Calculated properties

At the scalar-relativistic r2SCAN level, the isolated neutral Cu–Hf diatomic system (lowest electronic state found, positive when Hf carries the partial positive charge) shows a dipole moment at R = 0.8 Å of 3.85 D, a dipole moment at R = 0.9 Å of 3.99 D, a dipole moment at R = 1 Å of 4.13 D, a dipole moment at R = 1.1 Å of 4.12 D, a dipole moment at R = 1.2 Å of 3.98 D and a dipole moment at R = 1.3 Å of 3.83 D.
According to ωB97M-V without VV10//ωB97X-D3(BJ), gaseous Ge(CF3) (name: (trifluoromethyl)germanium) has a dipole moment of 2.49 D.
According to ωB97M-V without VV10//ωB97X-D3(BJ), gaseous La(SiH3)3 (name: tris(silyl)lanthanum) has a dipole moment of 2.42 D.
According to scalar-relativistic r2SCAN, the isolated neutral Kr–Nb diatomic system (lowest electronic state found, positive when Nb carries the partial positive charge) has a dipole moment at R = 1.3 Å of -0.43 D, a dipole moment at R = 1.4 Å of -0.12 D, a dipole moment at R = 1.5 Å of -0.16 D, a dipole moment at R = 1.6 Å of -0.35 D, a dipole moment at R = 1.8 Å of -0.76 D and a dipole moment at R = 2 Å of -1.13 D.
At the PBE0-D3(BJ) level, gaseous TiCl(OH)3 shows a dipole moment of 3.59 D, a HOMO eigenvalue of -8.70 eV, a computed frontier orbital energy gap of 6.90 eV, a ZPE of 105.2 kJ mol⁻¹, an absolute entropy at 298 K (standard state) of 370 J/(mol K) and a strongest IR band position (harmonic) of 3939 cm⁻¹.
According to PBE0-D3(BJ), gaseous BF3(AsH3) has a dipole moment of 1.21 D, a HOMO eigenvalue of -8.31 eV, a computed frontier orbital energy gap of 7.79 eV, a ZPE of 92.8 kJ mol⁻¹, an absolute entropy at 298 K (standard state) of 375 J/(mol K) and a strongest IR band position (harmonic) of 1462 cm⁻¹.
According to scalar-relativistic r2SCAN, the isolated neutral Al–Zr diatomic system (lowest electronic state found, positive when Zr carries the partial positive charge) has a dipole moment at R = 1.1 Å of 2.94 D, a dipole moment at R = 1.2 Å of 3.10 D, a dipole moment at R = 1.3 Å of 3.42 D, a dipole moment at R = 1.4 Å of 3.73 D, a dipole moment at R = 1.5 Å of 3.98 D and a dipole moment at R = 1.6 Å of 2.54 D.
At the scalar-relativistic r2SCAN level, an isolated pair of neutral La and Ir atoms (lowest electronic state found, positive if the Ir end is positive) shows a dipole moment at R = 1.5 Å of -5.74 D, a dipole moment at R = 1.6 Å of -5.77 D, a dipole moment at R = 1.8 Å of -5.92 D and a dipole moment at R = 2 Å of -6.29 D.
At the scalar-relativistic r2SCAN level, the isolated neutral F–Zr diatomic system (lowest electronic state found, positive when Zr carries the partial positive charge) shows a dipole moment at R = 0.15 Å of -1.19 D, a dipole moment at R = 0.2 Å of 0.09 D, a dipole moment at R = 0.25 Å of 0.41 D, a dipole moment at R = 0.3 Å of 2.69 D, a dipole moment at R = 0.35 Å of 3.03 D and a dipole moment at R = 0.4 Å of 3.20 D.
According to ωB97M-V without VV10//ωB97X-D3(BJ), gaseous [ZnBr2]2 (name: zinc dibromide dimer) has a dipole moment of 0.02 D.
At the scalar-relativistic r2SCAN level, the isolated neutral Na–Kr diatomic system (lowest electronic state found, positive when Kr carries the partial positive charge) shows a dipole moment at R = 1.1 Å of 2.21 D, a dipole moment at R = 1.2 Å of 2.03 D, a dipole moment at R = 1.3 Å of 2.00 D, a dipole moment at R = 1.4 Å of 2.13 D, a dipole moment at R = 1.5 Å of 2.34 D and a dipole moment at R = 1.6 Å of 2.55 D.
According to ωB97X-D3(BJ), gaseous doublet CoH(NH2)Cl2 (remark: a species has a lower, rearranged form; a species is a high-lying doublet, not what would really form) has a dipole moment of 3.24 D.
At the rev-vdW-DF2 level, gaseous HfC8H24N4, the monomer of Hf2(NMe2)8 (from the crystal with space group C2/c, 2 formula units per primitive cell) shows a dipole moment of 0.00 D.
According to rev-vdW-DF2, gaseous AlC6H17N2, the monomer of Al2(C4H11N2)2(Me)4 (C4H11N2 has SMILES CC(C)(C)N[NH-]) (from the crystal with space group Pca21, 4 formula units per primitive cell, hypothetical packing copied from the Ga analogue, an ordered model of a disordered crystal) has a dipole moment of 2.86 D.
According to ωB97X-D3(BJ), gaseous Ga(CH2)(CH3)2 has a dipole moment of 0.10 D.
According to ωB97X-D3(BJ), gaseous Rh(CH3)(cod) (cod: 1,5-cyclooctadiene) has a dipole moment of 1.80 D.
At the PBE0-D3(BJ) level, gaseous [Zr(NEtMe)4]2 shows a dipole moment of 0.00 D, a HOMO eigenvalue of -5.24 eV, a computed frontier orbital energy gap of 4.95 eV, a ZPE of 2319.6 kJ mol⁻¹, an absolute entropy at 298 K (standard state) of 1144 J/(mol K) and a strongest IR band position (harmonic) of 2963 cm⁻¹.
At the PBE0-D3(BJ) level, gaseous [Y(NCO)3]2 shows a dipole moment of 0.12 D, a HOMO eigenvalue of -8.55 eV, a computed frontier orbital energy gap of 6.71 eV, a ZPE of 208.5 kJ mol⁻¹, an absolute entropy at 298 K (standard state) of 713 J/(mol K) and a strongest IR band position (harmonic) of 2316 cm⁻¹.
At the rev-vdW-DF2 level, gaseous Rh(C15H21Si) (C15H21Si has SMILES CC1=C(C)C(C[Si](C)(C)c2ccc[cH-]2)=C1C) (from the crystal with space group P-1, 4 formula units per primitive cell, hypothetical packing copied from the Co analogue) shows a dipole moment of 1.62 D and a mean Rh-C bond length of 2.179 Å.
At the ωB97M-V without VV10//ωB97X-D3(BJ) level, gaseous La(tBu)Cl2 (name: (tert-butyl)dichlorolanthanum) shows a dipole moment of 5.14 D.
At the ωB97M-V without VV10//ωB97X-D3(BJ) level, gaseous SnMe2(OH) (name: hydroxodimethyltin) shows a dipole moment of 1.91 D.
At the scalar-relativistic r2SCAN level, an isolated pair of neutral W and Re atoms (lowest electronic state found, positive if the Re end is positive) shows a dipole moment at R = 1 Å of -0.51 D, a dipole moment at R = 1.1 Å of -0.52 D, a dipole moment at R = 1.2 Å of -0.60 D, a dipole moment at R = 1.3 Å of -0.47 D, a dipole moment at R = 1.4 Å of -0.36 D and a dipole moment at R = 1.5 Å of -0.32 D.
At the PBE0-D3(BJ) level, gaseous [BH2Et]2 shows a dipole moment of 0.00 D, a HOMO eigenvalue of -8.45 eV, a computed frontier orbital energy gap of 8.24 eV, a ZPE of 468.7 kJ mol⁻¹, an absolute entropy at 298 K (standard state) of 364 J/(mol K) and a strongest IR band position (harmonic) of 1714 cm⁻¹.
At the ωB97X-D3(BJ) level, gaseous IrH(C2H4)(acac)(NH2) (acac: acetylacetonate) shows a dipole moment of 1.70 D.